Computed values

At the DFT-r2SCAN level, MgPtIrO6 (P-31c) shows a conduction-band density-of-states effective mass of 10 m0, a N_C (300 K) of 8.1e+20 per cm³, a CB1–CB2 separation within the CBM spin channel of 0.00 eV, a hole effective mass m_h* of 4.0 m0, a hole DOS mass m_dh of 6.1 m0 and a 300 K effective density of valence-band states N_V of 3.8e+20 per cm³.